Simulation summary

Zn4S3Se in P63mc, Bi substituting for Se, 1/6 substitution
functional: DFT-HSE06
calculated gap between the highest occupied and lowest unoccupied levels: 0.000 eV

Ga4P2AsSb in Pm, Si substituting for As, 1/4 substitution
functional: optB88-vdW
calculated gap between the highest occupied and lowest unoccupied levels: 0.000 eV

cesium lead iodide CsPbI3 in Cmcm, neutral I-on-Pb antisite defect, 30-atom supercell
functional: DFT-PBEsol
calculated gap between the highest occupied and lowest unoccupied levels: 0.000 eV

barium lanthanum oxide BaLa2O4 in Fd-3m, Nd substituting for La, 1/8 substitution
functional: DFT-HSE06
calculated gap between the highest occupied and lowest unoccupied levels: 4.433 eV
total spin magnetic moment of the cell: 3 μB
largest local spin magnetic moment μ_spin: 2.898 μB

CdHgZnTe3 in P3m1
functional: DFT (LDA)
calculated gap between the highest occupied and lowest unoccupied levels: 0.000 eV

beta-As2Te3, B substituting for Te (6-fold site), 1/21 substitution
functional: HSE06+D3(BJ)
calculated gap between the highest occupied and lowest unoccupied levels: 0.000 eV

gallium aluminum antimonide Ga3AlSb4 in C2221, neutral missing Ga atom (site 1 of 2), 32-atom supercell
functional: DFT-PBEsol
calculated gap between the highest occupied and lowest unoccupied levels: 0.000 eV

spinel ZnGa2O4 in Fd-3m, Se substituting for Zn, 25% Se
functional: DFT-PBEsol
calculated gap between the highest occupied and lowest unoccupied levels: 0.525 eV